crystal; symmetry; case; functional; remark; ω_max(Γ) [cm^-1]
GeS2; P3121; -; optB88-vdW; without LO-TO splitting; 373
disilver selenide (Ag₂Se); Pnma, #62; -; GGA-PBEsol; without LO-TO splitting; 175
ScBr₂I; C2/m, #12; constrained to the TlBr₂I lattice; rev-vdW-DF2; without LO-TO splitting; 152
Mg2MoO5; Cmcm; -; GGA-PBEsol; without LO-TO splitting; 842